DFT results

When Ti<sub>4</sub>CoIr<sub>3</sub>Ge<sub>4</sub> (Pm, no. 6) is calculated with MS0 (remark: doubtful: it includes the strain energy of another functional's geometry), the mixing energy relative to TiIrGe and TiCoGe in the Pnma structure is 2.333 meV per atom.